DFT results

1. amorphous InGaZnO4, O atom (neighbours Ga at 1.89 Å (which has 4 O), Zn at 2.06 Å (4 O), Zn at 2.08 Å (3 O), In at 2.17 Å (5 O); 2.83 Å from the defect) at interstitial H (charge -1; as H on metal; nearest metals Zn at 1.6 Å, Zn at 1.7 Å, Zn at 3.0 Å, Ga at 3.1 Å and Zn at 3.2 Å): r2SCAN (remark: not checked against measurements; a learned potential made the glass; usually not the lowest form at this charge; without the cell's charged background, about 0.2 eV higher per unit of positive charge; with the core hole its sign may differ) initial-state O 1s core-level binding energy shift relative to the O average in the defect-free film 0.39 eV, initial-state chemical shift of the O 1s XPS binding energy from the same atom's defect-free value -0.51 eV